Computed values

Within DFT-PBE, the point defect Ta_Zr (site 1 of 2) in HfZr₂TiN₄ (R3m) (doped with 25% tantalum) is found to have a lattice constant a of 3.171 Å, a lattice constant c of 30.98 Å, a mean distance from the doped site to its 6 nearest neighbours of 2.203 Å and a change in volume per atom of -1.581 %.
A neutral N vacancy in rock-salt HfN (Fm-3m) (32-atom cell, Hf-rich) was studied in DFT-PBEsol, where its formation energy equals -0.39 eV.
Within BLYP, the (110) surface of InN (F-43m) (7.1 Å film) is found to have an ionization potential of 5.00 eV.
A 2D slab of beta-hafnium nitride iodide (1-layer) was studied in PBE+D3(BJ), where its ionization potential equals 4.97 eV.